Compound & Space group & Theory & Formation enthalpy [eV/atom] \\
\hline
As4Se5 & P21/m & r2SCAN+D3(BJ) & -0.1 \\
NbNi2In & P4/mmm & OFR2 & -0.2 \\